Computed values

silicon, F_i-Sn_Si pair, spin state with total moment 1 μB for defect charge 0 and 0 μB for defect charge -1, metastable form of the defect at charge 0
functional: DD-r2SCAN + one-dimensional multiphonon theory with HSE06 coupling
remark: one charge is never the lowest (negative U); from an extrapolated curve; near or past the s-wave limit, so it only shows fast capture; such values missed their lab check badly, and real capture can be far faster
direct non-radiative multiphonon capture cross-section for holes at 300 K, defect initially in charge state -1: 1.7e-13 cm²

aluminum nitride, Mo_Al, spin-polarized, total moment 2 μB at charge state +1 and 1 μB at charge state 0
functional: HSE06 + one-dimensional multiphonon theory
remark: the spin is unsure; from an extrapolated curve; other routes probably dominate; depends on where the coupling is taken; such values missed their lab check badly, and real capture can be far faster
electron-capture cross section of the +1 charge state at 300 K, direct multiphonon process: 3.1e-19 cm²
electron-capture cross section of the +1 charge state at 150 K, direct multiphonon process: 2.2e-19 cm²
electron-capture cross section of the +1 charge state at 450 K, direct multiphonon process: 6.5e-19 cm²
nonradiative electron capture coefficient at 300 K, direct multiphonon emission, for a center initially in charge state +1: 6.7e-12 cm³/s
Eσ for electron capture near 300 K, initial charge state q = +1: 0.03 eV

bixbyite indium oxide, V_O-Sn_In pair, In site with 6 O ligands, mean bond length 2.19 Å, net spin moment 1 μB when the charge is +2 and 0 μB when it is +1
functional: DD-r2SCAN + one-dimensional multiphonon theory with HSE06 coupling
remark: one charge is never the lowest (negative U); the pair isn't bound at some charges; from an extrapolated curve; near or past the s-wave limit, so it only shows fast capture; such values missed their lab check badly, and real capture can be far faster
electron-capture cross section of the +2 charge state at 300 K, direct multiphonon process: 5e-12 cm²

sinoite (disilicon dinitride oxide), Mn_Si, spin-polarized, total moment 4 μB at charge state -1 and 5 μB at charge state -2
functional: r2SCAN + one-dimensional multiphonon theory with HSE06 coupling
remark: from an extrapolated curve; other routes probably dominate; such values missed their lab check badly, and real capture can be far faster
direct non-radiative multiphonon capture cross-section for holes at 300 K, defect initially in charge state -2: 1.4e-23 cm²

β-Ga2O3 in C2/m, Mo on Ga's site, on the Ga site with 6 O neighbours at a mean 2.00 Å, net spin 0 μB at charge +3 and 1 μB at charge +2, in a metastable form at charge +3
functional: r2SCAN + one-dimensional multiphonon theory with HSE06 coupling
remark: other routes probably dominate; depends on where the coupling is taken; such values missed their lab check badly, and real capture can be far faster
electron-capture cross section of the +3 charge state at 300 K, direct multiphonon process: 2.3e-20 cm²

monoclinic hafnium oxide, F_i-Ca_Hf pair, spin state with total moment 1 μB for defect charge -2 and 0 μB for defect charge -3, metastable form of the defect at charge -2
functional: HSE06 + one-dimensional multiphonon theory
remark: one charge is never the lowest (negative U); the host also self-traps holes; from an extrapolated curve; near or past the s-wave limit, so it only shows fast capture; such values missed their lab check badly, and real capture can be far faster
direct non-radiative multiphonon capture cross-section for holes at 300 K, defect initially in charge state -3: 2.3e-13 cm²
direct non-radiative multiphonon capture cross-section for holes at 150 K, defect initially in charge state -3: 4e-13 cm²
direct non-radiative multiphonon capture cross-section for holes at 450 K, defect initially in charge state -3: 1.7e-13 cm²
hole capture coefficient Cp at 300 K by direct multiphonon capture, initial charge state -3: 1.5e-06 cm³/s
thermal activation energy of σp near 300 K, hole capture by the defect in charge state -3: -0.02 eV

CuAu-I ordered In0.5Ga0.5As in P-4m2, No. 115, Cr_Ga, spin-polarized, total moment 3 μB at charge state 0 and 4 μB at charge state -1
functional: DD-r2SCAN + one-dimensional multiphonon theory with HSE06 coupling
remark: other routes probably dominate; such values missed their lab check badly, and real capture can be far faster
electron-capture cross section of the 0 charge state at 300 K, direct multiphonon process: 1.5e-22 cm²

gallium nitride, P_N-Ca_Ga pair, spin state with total moment 0 μB for defect charge +1 and 1 μB for defect charge 0, metastable form of the defect at charge +1
functional: DD-r2SCAN + one-dimensional multiphonon theory with HSE06 coupling
remark: it has rearranged away from the named sites; one vibration describes it poorly; from an extrapolated curve; other routes probably dominate; such values missed their lab check badly, and real capture can be far faster
direct non-radiative multiphonon capture cross-section for holes at 300 K, defect initially in charge state 0: 5.8e-19 cm²

rutile tin dioxide in P42/mnm, No. 136, substitutional vanadium impurity at the Sn site, spin-polarized, total moment 1 μB at charge state 0 and 2 μB at charge state -1
functional: r2SCAN + one-dimensional multiphonon theory with HSE06 coupling
remark: one charge would lose its carrier to a band; other routes probably dominate; such values missed their lab check badly, and real capture can be far faster
direct non-radiative multiphonon capture cross-section for holes at 300 K, defect initially in charge state -1: 2.8e-24 cm²

β-silicon nitride, H_i-Ge_Si pair, spin state with total moment 1 μB for defect charge -2 and 0 μB for defect charge -3, metastable form of the defect at charge -2
functional: r2SCAN + one-dimensional multiphonon theory with HSE06 coupling
remark: it has rearranged away from the named sites; one charge is never the lowest (negative U); the pair isn't bound at some charges; the repulsion is overstated; such values missed their lab check badly, and real capture can be far faster
electron-capture cross section of the -2 charge state at 300 K, direct multiphonon process: 9.5e-21 cm²

gallium arsenide, V_As-Be_Ga pair, spin-polarized, total moment 0 μB at charge state +2 and 1 μB at charge state +1
functional: HSE06 + one-dimensional multiphonon theory
remark: one charge is never the lowest (negative U); from an extrapolated curve; such values missed their lab check badly, and real capture can be far faster
direct non-radiative multiphonon capture cross-section for holes at 300 K, defect initially in charge state +1: 2.5e-16 cm²
direct non-radiative multiphonon capture cross-section for holes at 150 K, defect initially in charge state +1: 2.1e-16 cm²
direct non-radiative multiphonon capture cross-section for holes at 450 K, defect initially in charge state +1: 2.4e-16 cm²
hole capture coefficient Cp at 300 K by direct multiphonon capture, initial charge state +1: 3.8e-09 cm³/s
thermal activation energy of σp near 300 K, hole capture by the defect in charge state +1: 0.00 eV

diamond-cubic Ge in Fd-3m, S on Ge's site next to a vacancy of Ge, net spin 0 μB at charge 0 and 1 μB at charge -1
functional: HISS + one-dimensional multiphonon theory with HSE06 coupling
remark: the spin is unsure; from an extrapolated curve; other routes probably dominate; such values missed their lab check badly, and real capture can be far faster
electron-capture cross section of the 0 charge state at 300 K, direct multiphonon process: 1.1e-22 cm²

α-alumina, V_O-C_Al pair, spin state with total moment 0 μB for defect charge +1 and 1 μB for defect charge 0, metastable form of the defect at charge 0
functional: HISS + one-dimensional multiphonon theory with HSE06 coupling
remark: one charge is never the lowest (negative U); from an extrapolated curve; other routes probably dominate; depends on where the coupling is taken; such values missed their lab check badly, and real capture can be far faster
electron-capture cross section of the +1 charge state at 300 K, direct multiphonon process: 1.7e-20 cm²

ordered Hf0.5Zr0.5O2 in Pc, No. 7, N_O, on the O sublattice with 2 Hf and 1 Zr neighbours, average bond length 2.11 Å, total magnetization 1 μB for q = 0 and 0 μB for q = -1, in a metastable structure at q = -1
functional: HISS + one-dimensional multiphonon theory with HSE06 coupling
remark: one charge is never the lowest (negative U); the host also self-traps holes; other routes probably dominate; such values missed their lab check badly, and real capture can be far faster
direct non-radiative multiphonon capture cross-section for holes at 300 K, defect initially in charge state -1: 1.1e-18 cm²

zinc oxide, Ru_Zn, spin-polarized, total moment 1 μB at charge state +3 and 0 μB at charge state +2
functional: HSE06 + one-dimensional multiphonon theory
remark: other routes probably dominate; such values missed their lab check badly, and real capture can be far faster
electron-capture cross section of the +3 charge state at 300 K, direct multiphonon process: 3.2e-21 cm²
electron-capture cross section of the +3 charge state at 150 K, direct multiphonon process: 2e-22 cm²
electron-capture cross section of the +3 charge state at 450 K, direct multiphonon process: 3.9e-20 cm²
nonradiative electron capture coefficient at 300 K, direct multiphonon emission, for a center initially in charge state +3: 7.5e-14 cm³/s
Eσ for electron capture near 300 K, initial charge state q = +3: 0.15 eV

diamond (carbon), V_C-S_C pair, spin-polarized, total moment 0 μB at charge state 0 and 1 μB at charge state -1
functional: r2SCAN + one-dimensional multiphonon theory with HSE06 coupling
remark: other routes probably dominate; such values missed their lab check badly, and real capture can be far faster
electron-capture cross section of the 0 charge state at 300 K, direct multiphonon process: 7.6e-22 cm²

MgO in Fm-3m, Au on Mg's site, net spin 1 μB at charge +2 and 2 μB at charge +1
functional: DD-r2SCAN + one-dimensional multiphonon theory with HSE06 coupling
remark: the spin is unsure; a lower electronic state was found; from an extrapolated curve; other routes probably dominate; such values missed their lab check badly, and real capture can be far faster
direct non-radiative multiphonon capture cross-section for holes at 300 K, defect initially in charge state +1: 1.4e-22 cm²

cubic yttrium oxide in Ia-3, No. 206, Zr_Y, Y site with O coordination number 6 and average bond distance 2.28 Å, supercell moment 1 μB for charge 0, 0 μB for charge -1, metastable atomic arrangement for charge -1
functional: DD-r2SCAN + one-dimensional multiphonon theory with HSE06 coupling
remark: a lower electronic state was found; such values missed their lab check badly, and real capture can be far faster
electron-capture cross section of the 0 charge state at 300 K, direct multiphonon process: 3.6e-15 cm²

InGaZnO4 in P2/m, Si on Ga's site next to interstitial F, with its cations ordered, net spin 2 μB at charge +2 and 1 μB at charge +1
functional: HSE06 + one-dimensional multiphonon theory
remark: the same atoms are lower as another defect; the pair isn't bound at some charges; from an extrapolated curve; other routes probably dominate; such values missed their lab check badly, and real capture can be far faster
electron-capture cross section of the +2 charge state at 300 K, direct multiphonon process: 2.1e-20 cm²
electron-capture cross section of the +2 charge state at 150 K, direct multiphonon process: 6.9e-22 cm²
electron-capture cross section of the +2 charge state at 450 K, direct multiphonon process: 2.6e-19 cm²
nonradiative electron capture coefficient at 300 K, direct multiphonon emission, for a center initially in charge state +2: 4.9e-13 cm³/s
Eσ for electron capture near 300 K, initial charge state q = +2: 0.16 eV

4H-silicon carbide in P63mc, No. 186, Mg_Si-B_Si pair, both on k sites of Si, spin moment 1 μB in charge state -2 and 0 μB in charge state -3, metastable in charge state -3
functional: r2SCAN + one-dimensional multiphonon theory with HSE06 coupling
remark: the pair isn't bound at some charges; such values missed their lab check badly, and real capture can be far faster
electron-capture cross section of the -2 charge state at 300 K, direct multiphonon process: 3.7e-20 cm²

BN in F-43m, Ni on B's site, net spin 3 μB at charge 0 and 2 μB at charge -1
functional: HSE06 + one-dimensional multiphonon theory
remark: other routes probably dominate; such values missed their lab check badly, and real capture can be far faster
direct non-radiative multiphonon capture cross-section for holes at 300 K, defect initially in charge state -1: 1.7e-24 cm²
direct non-radiative multiphonon capture cross-section for holes at 150 K, defect initially in charge state -1: 2.5e-24 cm²
direct non-radiative multiphonon capture cross-section for holes at 450 K, defect initially in charge state -1: 2.5e-24 cm²
hole capture coefficient Cp at 300 K by direct multiphonon capture, initial charge state -1: 2e-17 cm³/s
thermal activation energy of σp near 300 K, hole capture by the defect in charge state -1: 0.00 eV

anatase (titanium dioxide), Fe_Ti, spin-polarized, total moment 3 μB at charge state +1 and 4 μB at charge state 0
functional: HSE06 + one-dimensional multiphonon theory
remark: the same atoms are lower as another defect; from an extrapolated curve; other routes probably dominate; such values missed their lab check badly, and real capture can be far faster
electron-capture cross section of the +1 charge state at 300 K, direct multiphonon process: 2.9e-23 cm²
electron-capture cross section of the +1 charge state at 150 K, direct multiphonon process: 1.7e-23 cm²
electron-capture cross section of the +1 charge state at 450 K, direct multiphonon process: 9.3e-23 cm²
nonradiative electron capture coefficient at 300 K, direct multiphonon emission, for a center initially in charge state +1: 3.7e-16 cm³/s
Eσ for electron capture near 300 K, initial charge state q = +1: 0.06 eV

alpha-quartz silica, V_O-Mg_Si pair, spin-polarized, total moment 1 μB at charge state +1 and 0 μB at charge state 0
functional: DD-r2SCAN + one-dimensional multiphonon theory with HSE06 coupling
remark: from an extrapolated curve; such values missed their lab check badly, and real capture can be far faster
direct non-radiative multiphonon capture cross-section for holes at 300 K, defect initially in charge state 0: 3e-20 cm²

tetragonal strontium titanate, Tc_Ti, spin-polarized, total moment 1 μB at charge state +2 and 2 μB at charge state +1
functional: DD-r2SCAN + one-dimensional multiphonon theory with HSE06 coupling
remark: depends on the cell's size; may include a distortion of the host itself; from an extrapolated curve; other routes probably dominate; such values missed their lab check badly, and real capture can be far faster
electron-capture cross section of the +2 charge state at 300 K, direct multiphonon process: 3.6e-19 cm²